First-principles data

adsorbed TaI5 reacting with adsorbed Al to give adsorbed TaI4 plus adsorbed AlI on the Al-terminated (110) surface of Al3Ta precovered with 17.2 Al per nm², cell cross-section 1.4 nm^2
functional: rev-vdW-DF2
remark: close to its periodic image, so may depend on the cell's size; the barrier may be too low, as DFT didn't follow the whole path; DFT didn't follow the whole path
dTS(Ta-I), breaking bond: 2.81 Å
I–Al distance in the transition state, forming bond: 3.68 Å
magnitude of the imaginary vibrational wavenumber at the saddle point, slab kept rigid: 13 cm⁻¹
net atomic Bader charges summed over the adsorbate in the transition state: -1.45 e
zero-point energy correction to the forward activation energy: -0.01 eV